Simulation summary

decomposition of surface-bound cyclo[C(C(CH)(CH3))CCHC(CH3)(O)CHCH] to adsorbed cyclo[C(C(C)(CH3))CCHC(CH3)(O)CHCH] and adsorbed H over Ru(10-11)
functional: rev-vdW-DF2
remark: this method missed its lab check
activation barrier from the adsorbed reactant: 0.58 eV

wurtzite GaN, As incorporated on the N sublattice next to a Ga vacancy, charge -2, spin 1/2, about Cs symmetry, nucleus: Ga with 3 N at 1.94 to 1.97 Å and 1 As at 2.37 Å, 2.37 Å from the atom with the most spin
functional: PBEsol on HSE06 geometries
quadrupole coupling eQVzz/h of ⁶⁹Ga: -8.21 MHz
net spin on the atom (in its Voronoi cell): 0.043 electrons

a-As2Se3, reaction As-Se + H2O → As-OH + H-Se of one molecule with one As-Se bond, at one 2.4 Å bond picked as typical, with the attacked As bonded to 3 Se, and the leaving Se to 1 Se and 1 As at an angle of 97° to the bond
functional: r²SCAN+rVV10
remark: barely checked against measurements; a learned potential made the glass; probably about 0.2 eV too low, to judge by coupled cluster on molecules
transition-state energy (relative to the free gas and the empty glass): 1.22 eV
activation barrier (from the molecule's lowest state beside the bond): 1.75 eV

single Cu atom adsorbed on the W(110) surface at a biaxial tensile strain of 1.5%
functional: transition-state theory on RPBE with r²SCAN+rVV10's prefactor
remark: not checked against measurements
rate per path of hopping in the easiest direction (25 °C): 2.5e+07 s⁻¹
rate per path of hopping in the easiest direction (100 °C): 2.1e+08 s⁻¹
rate per path of hopping in the easiest direction (250 °C): 2.2e+09 s⁻¹
rate per path of hopping in the easiest direction (400 °C): 8.3e+09 s⁻¹

diffusion of the Al self-interstitial in bulk CsCl-type NiAl
functional: RPBE
remark: not checked against measurements; the defect's lowest form includes an antisite, and might come apart
migration barrier: 0.29 eV

a-InGaO (In:Ga = 3:1), O atom (bonded to 1 In and 2 Ga; to 2 In and 1 Ga without the defect; 2.46 Å from the defect) at an O vacancy holding one H (charge -1; as H on metal; the missing O was bonded to 2 In and 1 Ga; nearest metals In at 2.0 Å, In at 2.0 Å, In at 3.4 Å, In at 3.4 Å and In at 3.5 Å)
functional: r²SCAN
remark: not checked against measurements; a learned potential made the glass; metals trap two of the electrons, and in HSE06 such forms are almost never as stable as charge +1; without the cell's charged background, about 0.2 eV higher per unit of positive charge; with the core hole its sign may differ
initial-state O 1s binding-energy shift (relative to its element's mean in the defect-free film): -0.41 eV
initial-state O 1s binding-energy shift (relative to the same atom without the defect): -0.66 eV

Br atom loss from gaseous SiHCl2Br to form SiHCl2
functional: PBE0-D3(BJ)//ωB97X-D3(BJ)
remark: not checked against measurements
bond dissociation energy at 0 K: 3.89 eV

one excess Sc atom in hydrogenated a-SiCN at 39 at.% H, total cell charge +3, mean over cells of the lowest-energy site
functional: r²SCAN
remark: the glass is a bond-switching model
Bader charge of Sc: 1.94 e
net spin moment: 0 μB

aqueous reaction with reactants S(O)2(OH)(OOH) and Si(OH)(SiH3)3 and products H2SO4 and Si(OH)(SiH3)2(OSiH3), purely implicit solvation in pure water, undissociated molecules at 1 M
functional: r²SCAN-D4/SMD//B3LYP-D4
remark: checked against only a few measurements
Gibbs energy of reaction at 25 °C: -518.2 kJ/mol

the aqueous cleavage of the Si-O bond of Si(OH)3-OSiH3 (a cluster model of SiO2) by HF with acetic acid, 3 further explicit waters, etchant at 1 mol/L, its parts already together, associative path
functional: PBE0-D3(BJ)/SMD//B3LYP-D4
remark: this method missed its lab check; the change with temperature is unreliable
log10 of the Eyring rate per bond in s⁻¹ (80 °C, 1 mol/L of preassociated etchant): 4.3

otherwise Cl-covered Si(001) with a (2×1) reconstruction, reaction AsH3(g) → AsH2* + H* (dissociative adsorption) at the two atoms of one dimer (bare Si and bare Si), periodic surface cell, 2.36 nm²
functional: HSE06-D3(BJ)//r²SCAN+rVV10 with a CCSD(T) cluster correction
remark: r2SCAN+rVV10 missed its lab check on barriers
activation barrier (from the adsorbed state): 0.72 eV
transition-state energy (relative to the separated reactants): -0.49 eV
reverse barrier: 2.20 eV

amorphous Al2O3 with 7.2 F atoms/nm², F atom (bonded to Mo; F-Mo 1.82 Å; one of 4 alike) of intact adsorbed MoF6, surface concentration Γ = 0.90 nm⁻²
functional: r²SCAN ΔSCF on r²SCAN+rVV10 geometries
remark: not checked against measurements; one small patch, and a learned potential made the glass; the surface is metastable, as it has a lower form; at best metastable, as a reacted form is lower; less sure, as electrons probably drifted into a level that the hole pulls down
core-level F 1s binding-energy shift (relative to F bonded to Mo in gaseous MoF6): -0.05 eV
final-state (screening) part of the F 1s shift (relative to F bonded to Mo in gaseous MoF6): -1.38 eV

wurtzite-structure AlN with 8.33% of its cation sites occupied by In, (0001) film, biaxial strain ε = +2%, one quasi-random cation arrangement in an Al44In4N48 cell
functional: r²SCAN
remark: the same calculation in r2SCAN+rVV10 missed its lab check
electromechanical coupling kt²: 10.1 %

the gas-phase dissociation BH(NEt2)⁺ → BH + NEt2⁺ (rearranged)
functional: ωB97M-V//ωB97X-D3(BJ)
remark: not checked against measurements
dissociation energy at 0 K: 3.69 eV

diamond(100)-(2×1), with one H on each dimer atom, surface C atom (bonded to 4 C; 1.8 Å below the surface's top heavy atom; one of 8 alike)
functional: r²SCAN on r²SCAN+rVV10 geometries
Bader charge of C (ground state): -0.03 e
Bader charge of C (with the core hole, counting its charge): -1.04 e

Ir(111), with a quarter layer of O in fcc hollows (2×2), C atom (bonded to O, and to Ir of the surface) of intact adsorbed CO, coverage 0.98 per nm²
functional: PBEsol ΔSCF on r²SCAN+rVV10 geometries
remark: not checked against measurements
core-level C 1s binding-energy shift (relative to C bonded to O in gaseous CO, after adding the adsorbate-free surface's work function): -4.56 eV

gaseous MoCl5(AsH3), name: (arsine)pentachloromolybdenum
functional: ωB97X-D3(BJ)
Hirshfeld charge on the Mo atom: 0.58 e
least positive Hirshfeld charge on one Cl atom: -0.19 e
most positive Hirshfeld charge on one Cl atom: -0.09 e
Hirshfeld charge on the arsine ligand: 0.26 e
Hirshfeld spin population on the Mo atom: 0.82
lowest Hirshfeld spin population on one Cl atom: -0.01

reaction Ta((CH3)3CN)(N(CH3)2)3(g) + 4 SiH3Cl(g) → TaSi2(s) + CH3C(CH2)CH3(g) + 2 CH3NCH2(g) + 2 SiCl2(g) + 2 HCN(g) + 19/2 H2(g)
functional: CCSD(T) with measured sublimation enthalpies and rev-vdW-DF2's formation energy of the solid
reaction enthalpy at 298 K: 7.90 eV

a-In–Ga–Zn–O with cation ratio In:Ga:Zn = 2:2:1, Ga atom (neighbours O at 1.83, 1.85, 1.85 and 1.86 Å; nearest metal In at 3.04 Å), melt-quench model no. 8, without defects
functional: r²SCAN ΔSCF
remark: not checked against measurements; a learned potential made the glass
core-level Ga 2p binding-energy shift (relative to its element's mean in the defect-free film): 0.05 eV

Ti(SH)3⁻(g) → Ti(SH)2⁻(g) + SH(g)
functional: ωB97M-V//ωB97X-D3(BJ)
remark: not checked against measurements; a ground state's spin is unsure
dissociation energy at 0 K: 3.85 eV

amorphous HfO2 surface bearing 6.7 OH groups per nm², reaction HfCl4 → HfCl3* + Cl* at a full inhibitor layer of (dimethylamino)trimethylsilane (bound by SiMe3(NMe2) + H* → SiC3H9* + C2H7N; 2.5 per nm²), simulation cell cross-section 1.19 nm²
functional: rev-vdW-DF2//r²SCAN+rVV10
remark: not checked against measurements; one patch of a glass that a learned potential made
reaction energy (from the separated reactants to the adsorbed products): -0.86 eV

gas-phase dissociative ionization e⁻ + Sb(vinyl)Cl2 → SbCl2⁺ + C2H3 + 2 e⁻
functional: B2GP-PLYP-D3(BJ)//ωB97X-D3(BJ)
remark: not checked against measurements
thermochemical threshold energy at 0 K: 11.12 eV

a-GaZnO (Ga:Zn = 1:5), Ga atom (neighbours O at 1.83, 1.83 and 1.87 Å; nearest metal Zn at 2.80 Å; 1.69 Å from the defect) with the most spin in its sphere at an O vacancy (charge +1; the missing O was bonded to 1 Ga and 3 Zn; nearest metals Ga at 1.7 Å, Zn at 1.8 Å, Zn at 2.8 Å, Zn at 2.8 Å and Zn at 3.1 Å)
functional: HSE06 on r²SCAN geometries
remark: not checked against measurements; a learned potential made the glass; this method's Ga and In couplings were 30 to 70% too small in two measured radicals; the isotropic part lacks core polarization; this form is never the stable one in HSE06
isotropic ⁶⁹Ga hyperfine coupling: 1441 MHz
principal ⁶⁹Ga hyperfine value (smallest in size): 1369 MHz
principal ⁶⁹Ga hyperfine value (middle in size): 1373 MHz
principal ⁶⁹Ga hyperfine value (largest in size): 1579 MHz

reaction Al(N(CH3)2)(CH3)2* → Al(N(CH3)2)(CH3)* + CH3* on Al-terminated Al3Ta(110)
functional: r²SCAN+rVV10//rev-vdW-DF2
remark: this method puts whole depositions too far uphill
reaction energy (each species adsorbed separately): 0.29 eV